Simulation summary

| Crystal | Symmetry | Case | Theory | Remark | Result |
|---|---|---|---|---|---|
| MgCl2 | - | sheet, +0.5% biaxial strain in its plane | DFT-PBEsol | - | minimum optical phonon frequency ω_min at the Γ point (imaginary modes negative) 154.6 cm^-1 |
| tetragonal Zn5AgIr2 | I4/mmm | uniaxially strained by +0.5% along [100] | DFT (LDA) | - | average DOS within approximately ±0.2 eV of the Fermi level 0.403 states/eV per atom |
| rhombohedral Pb3Mg2S3Se2 | R-3m | - | AM05 | doubtful: it includes the strain energy of another functional's geometry | E_f -0.85 eV per atom |
| monoclinic Pt2SnHfS8 | C2/m | - | DFT-PBEsol | - | average volume per atom 21.0 Å³ per atom |